## Sr(OH)2 (Pnma)
DFT-r2SCAN results
electron occupation of the 2p subshell per oxygen atom: 5.2
O 2p-band center vs. VBM (occupied states): -1.56 eV
electron occupation of the 1s subshell per hydrogen atom: 0.3
H 1s-band center vs. VBM (occupied states): -4.45 eV

## double perovskite La$_{2}$MgZrO$_{6}$
DFT-r2SCAN results
electron occupation of the 5d subshell per lanthanum atom: 1.2
La 5d-band center vs. VBM (occupied states): -2.05 eV
electron occupation of the 4f subshell per lanthanum atom: 0.2
La 4f-band center vs. VBM (occupied states): -1.16 eV
electron occupation of the 4d subshell per zirconium atom: 1.8
Zr 4d-band center vs. VBM (occupied states): -2.48 eV

## Sc$_{2}$Mo$_{4}$Zn$_{3}$C$_{3}$ (C2/c, no. 15)
DFT-r2SCAN results
electron occupation of the 2p subshell per carbon atom: 3.2
normalized first moment of the occupied C 2p projected density of states about E$_{F}$: -4.79 eV

## Ag$_{6}$ZnGa (P-1, no. 2)
DFT-r2SCAN results
electron occupation of the 4d subshell per silver atom: 9.8
normalized first moment of the occupied Ag 4d projected density of states about E$_{F}$: -4.94 eV
electron occupation of the 3d subshell per zinc atom: 10
normalized first moment of the occupied Zn 3d projected density of states about E$_{F}$: -7.57 eV
electron occupation of the 4s subshell per gallium atom: 1.5
normalized first moment of the occupied Ga 4s projected density of states about E$_{F}$: -6.18 eV

## CaY3Fe (Pm-3m)
DFT-r2SCAN results
electron occupation of the 4d subshell per yttrium atom: 2.1
normalized first moment of the occupied Y 4d projected density of states about E$_{F}$: -1.36 eV
electron occupation of the 3d subshell per iron atom: 7.0
normalized first moment of the occupied Fe 3d projected density of states about E$_{F}$: -1.69 eV

## SrBi$_{3}$Fe$_{3}$TiO$_{12}$ (R3, no. 146)
r²SCAN+U results
electron occupation of the 3d subshell per titanium atom: 1.9
Ti 3d-band center vs. VBM (occupied states): -3.09 eV
electron occupation of the 2p subshell per oxygen atom: 5.1
O 2p-band center vs. VBM (occupied states): -2.46 eV

## magnesium fluorosulfate (P-3, no. 147)
r²SCAN+rVV10 results
electron occupation of the 3p subshell per sulfur atom: 1.2
S 3p-band center vs. VBM (occupied states): -5.92 eV
electron occupation of the 2p subshell per oxygen atom: 4.9
O 2p-band center vs. VBM (occupied states): -2.55 eV
electron occupation of the 2p subshell per fluorine atom: 5.4
F 2p-band center vs. VBM (occupied states): -4.50 eV

## Ca$_{2}$Pt$_{3}$AuZn$_{4}$ (P-4m2, no. 115)
DFT-r2SCAN results
electron occupation of the 5d subshell per platinum atom: 9.4
normalized first moment of the occupied Pt 5d projected density of states about E$_{F}$: -3.22 eV
electron occupation of the 5d subshell per gold atom: 9.7
normalized first moment of the occupied Au 5d projected density of states about E$_{F}$: -5.10 eV
electron occupation of the 3d subshell per zinc atom: 10
normalized first moment of the occupied Zn 3d projected density of states about E$_{F}$: -7.42 eV

## K$_{2}$ScSi$_{4}$O$_{10}$F (I4/m, no. 87)
DFT-r2SCAN results
electron occupation of the 2p subshell per oxygen atom: 5.2
O 2p-band center vs. VBM (occupied states): -2.69 eV
electron occupation of the 2p subshell per fluorine atom: 5.6
F 2p-band center vs. VBM (occupied states): -3.38 eV

## CaCrNiP$_{2}$ (I-4m2, no. 119)
DFT-r2SCAN results
electron occupation of the 3d subshell per chromium atom: 5.2
normalized first moment of the occupied Cr 3d projected density of states about E$_{F}$: -2.79 eV
electron occupation of the 3d subshell per nickel atom: 8.9
normalized first moment of the occupied Ni 3d projected density of states about E$_{F}$: -2.71 eV
electron occupation of the 3p subshell per phosphorus atom: 4.1
normalized first moment of the occupied P 3p projected density of states about E$_{F}$: -4.27 eV

## F4InSc (C2/c, No. 15)
DFT-r2SCAN results
electron occupation of the 2p subshell per fluorine atom: 5.6
F 2p-band center vs. VBM (occupied states): -5.25 eV

## Hf$_{2}$ZnAs (P2$_{1}$/m, no. 11)
DFT-r2SCAN results
electron occupation of the 5d subshell per hafnium atom: 3.4
normalized first moment of the occupied Hf 5d projected density of states about E$_{F}$: -2.32 eV
electron occupation of the 3d subshell per zinc atom: 9.9
normalized first moment of the occupied Zn 3d projected density of states about E$_{F}$: -7.85 eV
electron occupation of the 4s subshell per arsenic atom: 1.5
normalized first moment of the occupied As 4s projected density of states about E$_{F}$: -12.58 eV

## Cu$_{2}$CrO$_{4}$ (I4$_{1}$/amd, no. 141)
r²SCAN+U results
electron occupation of the 3d subshell per copper atom: 9.2
Cu 3d-band center vs. VBM (occupied states): -4.61 eV
electron occupation of the 3d subshell per chromium atom: 4.0
Cr 3d-band center vs. VBM (occupied states): -4.28 eV
electron occupation of the 2p subshell per oxygen atom: 5.0
O 2p-band center vs. VBM (occupied states): -4.65 eV

## PbCdGeO$_{5}$ (C2/c, no. 15)
DFT-r2SCAN results
electron occupation of the 4s subshell per germanium atom: 0.5
Ge 4s-band center vs. VBM (occupied states): -6.59 eV
electron occupation of the 4p subshell per germanium atom: 1.0
Ge 4p-band center vs. VBM (occupied states): -3.45 eV
electron occupation of the 2p subshell per oxygen atom: 5.0
O 2p-band center vs. VBM (occupied states): -1.93 eV

## Zn3TeS2 (Cc)
DFT-r2SCAN results
electron occupation of the 3d subshell per zinc atom: 10
Zn 3d-band center vs. VBM (occupied states): -6.62 eV
electron occupation of the 5s subshell per tellurium atom: 1.9
Te 5s-band center vs. VBM (occupied states): -10.84 eV
electron occupation of the 5p subshell per tellurium atom: 5.1
Te 5p-band center vs. VBM (occupied states): -2.01 eV

## MnZrNbO$_{6}$ (P4$_{2}$nm, no. 102)
r²SCAN+U results
electron occupation of the 2p subshell per oxygen atom: 4.9
O 2p-band center vs. VBM (occupied states): -3.35 eV

## YMn9Si2 (I41/amd)
DFT-r2SCAN results
electron occupation of the 4d subshell per yttrium atom: 2.2
normalized first moment of the occupied Y 4d projected density of states about E$_{F}$: -2.22 eV
electron occupation of the 3d subshell per manganese atom: 5.7
normalized first moment of the occupied Mn 3d projected density of states about E$_{F}$: -3.07 eV
electron occupation of the 3p subshell per silicon atom: 3.5
normalized first moment of the occupied Si 3p projected density of states about E$_{F}$: -3.80 eV

## Mn2VSn (Fm-3m)
DFT-r2SCAN results
electron occupation of the 3d subshell per manganese atom: 5.7
normalized first moment of the occupied Mn 3d projected density of states about E$_{F}$: -3.20 eV
electron occupation of the 3d subshell per vanadium atom: 3.9
normalized first moment of the occupied V 3d projected density of states about E$_{F}$: -2.11 eV
electron occupation of the 5s subshell per tin atom: 1.4
normalized first moment of the occupied Sn 5s projected density of states about E$_{F}$: -8.98 eV

## Mn3Ru4Al (Pmmm)
DFT-r2SCAN results
electron occupation of the 3d subshell per manganese atom: 5.5
normalized first moment of the occupied Mn 3d projected density of states about E$_{F}$: -2.88 eV
electron occupation of the 4d subshell per ruthenium atom: 7.5
normalized first moment of the occupied Ru 4d projected density of states about E$_{F}$: -2.59 eV
electron occupation of the 3p subshell per aluminum atom: 2.2
normalized first moment of the occupied Al 3p projected density of states about E$_{F}$: -3.59 eV

## C$_{13}$H$_{8}$Cu$_{2}$N$_{3}$O$_{4}$ (Cc, no. 9)
r²SCAN+rVV10 results
electron occupation of the 2p subshell per nitrogen atom: 3.5
N 2p-band center vs. VBM (occupied states): -5.13 eV
electron occupation of the 1s subshell per hydrogen atom: 0.7
H 1s-band center vs. VBM (occupied states): -6.61 eV

## ThPa$_{2}$Fe (Cmcm, no. 63)
DFT-r2SCAN results
electron occupation of the 6d subshell per thorium atom: 2.7
normalized first moment of the occupied Th 6d projected density of states about E$_{F}$: -1.92 eV
electron occupation of the 5f subshell per thorium atom: 0.5
normalized first moment of the occupied Th 5f projected density of states about E$_{F}$: -1.14 eV
electron occupation of the 6d subshell per protactinium atom: 3.1
normalized first moment of the occupied Pa 6d projected density of states about E$_{F}$: -2.12 eV

## K2SrTiO4 (Pmn21)
DFT-r2SCAN results
electron occupation of the 3p subshell per potassium atom: 6.0
K 3p-band center vs. VBM (occupied states): -11.86 eV
electron occupation of the 3d subshell per titanium atom: 2.1
Ti 3d-band center vs. VBM (occupied states): -1.72 eV
electron occupation of the 2p subshell per oxygen atom: 5.1
O 2p-band center vs. VBM (occupied states): -1.10 eV

## Y$_{4}$ScPd$_{5}$ (P4/mmm, no. 123)
DFT-r2SCAN results
electron occupation of the 4d subshell per yttrium atom: 2.0
normalized first moment of the occupied Y 4d projected density of states about E$_{F}$: -2.48 eV
electron occupation of the 3d subshell per scandium atom: 1.7
normalized first moment of the occupied Sc 3d projected density of states about E$_{F}$: -2.32 eV
electron occupation of the 4d subshell per palladium atom: 9.3
normalized first moment of the occupied Pd 4d projected density of states about E$_{F}$: -3.48 eV

## LaY$_{2}$Pd$_{9}$ (P4/mmm, no. 123)
DFT-r2SCAN results
electron occupation of the 5d subshell per lanthanum atom: 2.2
normalized first moment of the occupied La 5d projected density of states about E$_{F}$: -2.95 eV
electron occupation of the 4f subshell per lanthanum atom: 0.3
normalized first moment of the occupied La 4f projected density of states about E$_{F}$: -2.42 eV
electron occupation of the 4d subshell per yttrium atom: 1.9
normalized first moment of the occupied Y 4d projected density of states about E$_{F}$: -2.78 eV

## ordered Sr$_{2}$NBr$_{0.8}$Cl$_{0.2}$ (R-3m, no. 166)
DFT-r2SCAN results
electron occupation of the 2p subshell per nitrogen atom: 4.9
N 2p-band center vs. VBM (occupied states): -0.31 eV
electron occupation of the 4p subshell per bromine atom: 5.7
Br 4p-band center vs. VBM (occupied states): -4.17 eV
electron occupation of the 3p subshell per chlorine atom: 5.8
Cl 3p-band center vs. VBM (occupied states): -4.88 eV

## CaLu2S4 (Pnma)
DFT-r2SCAN results
electron occupation of the 5d subshell per lutetium atom: 1.8
electron occupation of the 4f subshell per lutetium atom: 14
Lu 4f-band center vs. VBM (occupied states): -3.94 eV
electron occupation of the 3p subshell per sulfur atom: 4.9
S 3p-band center vs. VBM (occupied states): -2.11 eV

## Ce$_{3}$AsS$_{5}$Cl$_{2}$ (Cc, no. 9)
DFT-r2SCAN results
electron occupation of the 5d subshell per cerium atom: 1.6
electron occupation of the 4f subshell per cerium atom: 1.2
Ce 4f-band center vs. VBM (occupied states): -0.30 eV
electron occupation of the 4s subshell per arsenic atom: 1.7
As 4s-band center vs. VBM (occupied states): -11.46 eV
electron occupation of the 4p subshell per arsenic atom: 2.7

## Hf3Mn2Cu (P4/mmm)
DFT-r2SCAN results
electron occupation of the 5d subshell per hafnium atom: 3.2
normalized first moment of the occupied Hf 5d projected density of states about E$_{F}$: -2.12 eV
electron occupation of the 3d subshell per manganese atom: 5.6
normalized first moment of the occupied Mn 3d projected density of states about E$_{F}$: -2.56 eV
electron occupation of the 3d subshell per copper atom: 9.6
normalized first moment of the occupied Cu 3d projected density of states about E$_{F}$: -3.58 eV

## Sc4PdGa2Al (R-3m)
DFT-r2SCAN results
electron occupation of the 4p subshell per gallium atom: 2.6
normalized first moment of the occupied Ga 4p projected density of states about E$_{F}$: -2.62 eV
electron occupation of the 3p subshell per aluminum atom: 2.3
normalized first moment of the occupied Al 3p projected density of states about E$_{F}$: -2.80 eV

## KAg$_{3}$Mn(CN)$_{6}$ (P312, no. 149)
DFT-r2SCAN results
electron occupation of the 2p subshell per carbon atom: 2.5
C 2p-band center vs. VBM (occupied states): -4.19 eV
electron occupation of the 2p subshell per nitrogen atom: 3.7
N 2p-band center vs. VBM (occupied states): -4.31 eV

## C$_{7}$H$_{5}$BF$_{2}$O$_{3}$ (P2$_{1}$/c, no. 14)
r²SCAN+rVV10 results
electron occupation of the 2p subshell per oxygen atom: 4.8
O 2p-band center vs. VBM (occupied states): -3.92 eV
electron occupation of the 2p subshell per fluorine atom: 5.2
F 2p-band center vs. VBM (occupied states): -5.86 eV

## YPd$_{3}$Ge$_{2}$ (C2/m, no. 12)
DFT-r2SCAN results
electron occupation of the 4d subshell per yttrium atom: 2.0
normalized first moment of the occupied Y 4d projected density of states about E$_{F}$: -2.63 eV
electron occupation of the 4d subshell per palladium atom: 9.3
normalized first moment of the occupied Pd 4d projected density of states about E$_{F}$: -3.56 eV
electron occupation of the 4s subshell per germanium atom: 1.4
normalized first moment of the occupied Ge 4s projected density of states about E$_{F}$: -9.21 eV